1. hexagonal CdS(0001)A covered by Pa(110): r2SCAN+rVV10 with HSE06 band edges (remark: this method failed a lab check: a barrier's change between two metals on one substrate) electron barrier 0.32 eV, hole barrier 1.87 eV